First-principles data

According to r2SCAN, rock-salt titanium nitride(001) surface in No. 225 (10.5 Å thin film) has a mean density of states in a window of roughly ±0.2 eV centred on EF of 0.400 states/eV per atom.
At the PBE level, a thin film exposing the (11-20) face of tantalum carbide (TaC) (≈8-Å-thick layer) (remark: doubtful) shows a mean density of states in a window of roughly ±0.2 eV centred on EF of 0.367 states/eV per atom.
According to r2SCAN, TlAuP2(11-20) surface in No. 160 (6.1 Å thin film) has a mean density of states in a window of roughly ±0.2 eV centred on EF of 0.332 states/eV per atom.
According to PBEsol, MoPtNi(100) surface in No. 44 (5.4 Å thin film) has a mean density of states in a window of roughly ±0.2 eV centred on EF of 0.787 states/eV per atom.
According to PBE, VNbC2(110) surface in No. 123 (8.7 Å thin film) has a mean density of states in a window of roughly ±0.2 eV centred on EF of 0.563 states/eV per atom.
According to PBE, Ru2IrCo(100) surface in No. 139 (7.4 Å thin film) has a mean density of states in a window of roughly ±0.2 eV centred on EF of 1.552 states/eV per atom.
According to LDA, Ca2AgSi in No. 38 has a mean density of states in a window of roughly ±0.2 eV centred on EF of 0.610 states/eV per atom and an average electron speed at the Fermi level of 3.730 10⁵ m/s.
At the WC level, α-nickel(II) sulfide in No. 194 shows a mean density of states in a window of roughly ±0.2 eV centred on EF of 0.658 states/eV per atom and an average electron speed at the Fermi level of 3.363 10⁵ m/s.
According to PBE, a two-dimensional (2D) nanosheet of 2H-tantalum disulfide in No. 194 (2-layer stack) has a mean density of states in a window of roughly ±0.2 eV centred on EF of 0.735 states/eV per atom.
At the PBEsol level, a (111) film of Co (about 8 Å thick) shows a mean density of states in a window of roughly ±0.2 eV centred on EF of 0.756 states/eV per atom, a spin polarisation of the electronic states near the Fermi level of -60.69 % and a maximum local spin moment of 1.777 μ_B.
According to rSCAN, the (001) surface of rock-salt ScP in Fm-3m (10.5 Å film) has a mean density of states in a window of roughly ±0.2 eV centred on EF of 0.084 states/eV per atom.
According to PBEsol, the (001) surface of fcc Ir in Fm-3m (3.8 Å film) has a mean density of states in a window of roughly ±0.2 eV centred on EF of 1.805 states/eV per atom.
At the WC level, double hexagonal close-packed lanthanum(0001) surface (15.2 Å thin film) shows a mean density of states in a window of roughly ±0.2 eV centred on EF of 1.705 states/eV per atom.
According to LDA, the (001) surface of rock-salt ZrN in Fm-3m (11.5 Å film) has a mean density of states in a window of roughly ±0.2 eV centred on EF of 0.344 states/eV per atom.
According to r2SCAN, the (010) surface of V2HfTa2C5 in Immm (8.8 Å film) has a mean density of states in a window of roughly ±0.2 eV centred on EF of 0.354 states/eV per atom.
According to r2SCAN, VSn2(010) surface in No. 70 (4.7 Å thin film) has a mean density of states in a window of roughly ±0.2 eV centred on EF of 0.857 states/eV per atom.
According to PBEsol, MgCo3O4(100) surface in No. 12 (14.3 Å thin film) (remark: not the ground state; doubtful) has a mean density of states in a window of roughly ±0.2 eV centred on EF of 0.754 states/eV per atom and a spin polarisation of the electronic states near the Fermi level of -94.12 %.
According to r2SCAN+rVV10, CaMnSi(100) surface in No. 129 (9.7 Å thin film) has a mean density of states in a window of roughly ±0.2 eV centred on EF of 0.618 states/eV per atom, a spin polarisation of the electronic states near the Fermi level of 1.21 % and a maximum local spin moment of 3.027 μ_B.
According to PBEsol, the (110) surface of CoNiGeSi in Pmm2 (6.7 Å film) has a mean density of states in a window of roughly ±0.2 eV centred on EF of 0.702 states/eV per atom.
At the PBE level, α-diplatinum silicide(100) surface (5.9 Å thin film) shows a mean density of states in a window of roughly ±0.2 eV centred on EF of 0.377 states/eV per atom.
At the PBEsol level, the (010) surface of MnP-type CrP in Pnma (4.5 Å film) (remark: doubtful) shows a mean density of states in a window of roughly ±0.2 eV centred on EF of 1.032 states/eV per atom.
At the AM05 level, Ni2InSb(100) surface in No. 31 (7.6 Å thin film) shows a mean density of states in a window of roughly ±0.2 eV centred on EF of 0.555 states/eV per atom.
According to r2SCAN, SrZn2Ag(110) surface in No. 123 (9.7 Å thin film) has a mean density of states in a window of roughly ±0.2 eV centred on EF of 0.540 states/eV per atom.
According to PBE, C54 titanium disilicide(001) surface (10.7 Å thin film) has a mean density of states in a window of roughly ±0.2 eV centred on EF of 0.587 states/eV per atom.
At the LDA level, Li2AgGe(110) surface in No. 225 (8.7 Å thin film) shows a mean density of states in a window of roughly ±0.2 eV centred on EF of 0.382 states/eV per atom.
At the PBE level, the (10-10) surface of CoPd in R-3m (6.1 Å film) shows a mean density of states in a window of roughly ±0.2 eV centred on EF of 1.185 states/eV per atom, a spin polarisation of the electronic states near the Fermi level of -75.13 % and a maximum local spin moment of 1.961 μ_B.
At the WC level, TaNiAl2(100) surface in No. 119 (5.6 Å thin film) shows a mean density of states in a window of roughly ±0.2 eV centred on EF of 0.710 states/eV per atom.
At the r2SCAN+D3(BJ)-ATM level, the (10-10) surface of delta-AuSn in P63/mmc (11.5 Å film) shows a mean density of states in a window of roughly ±0.2 eV centred on EF of 0.497 states/eV per atom.
According to r2SCAN, the (11-20) surface of Sn2Si3C4Ge in R3m (5.1 Å film) has a mean density of states in a window of roughly ±0.2 eV centred on EF of 0.280 states/eV per atom.
According to PBE, NiAs-type chromium antimonide(10-10) surface (7.0 Å thin film) has a mean density of states in a window of roughly ±0.2 eV centred on EF of 0.428 states/eV per atom, a spin polarisation of the electronic states near the Fermi level of 66.44 % and a maximum local spin moment of 3.039 μ_B.
At the PBEsol level, Pd2AuSn2 in No. 156 shows a mean density of states in a window of roughly ±0.2 eV centred on EF of 0.327 states/eV per atom.
According to RPBE, TiTa in No. 65 has a mean density of states in a window of roughly ±0.2 eV centred on EF of 1.701 states/eV per atom and an average electron speed at the Fermi level of 3.657 10⁵ m/s.